Computed values

According to rev-vdW-DF2, the reaction Ir(CH2CHCHCH2)(Cp)* + O* → Ir(cyclo[CCHCHCHCH])(CH2CHCHCH2)* + OH* on Ir(100) (remark: this method puts whole depositions too far uphill; an adsorbate's ring lies on the surface, and has nearly left its metal) has an energy of reaction with all species adsorbed separately of -4.28 eV.
According to r2SCAN+rVV10, the reaction O-H* + Sn(iPr)(NMe2)3 → O-Sn(iPr)(NMe2)2* + HNMe2 (first ligand exchange) on hydroxylated α-Al2O3(0001), with 15.3 bridging OH per nm² (1.37 nm² cell) (remark: the saddle may be that of another motion) has a calculated gap between the highest occupied and lowest unoccupied levels of the thin slab at the transition state (surface states included) of 3.47 eV.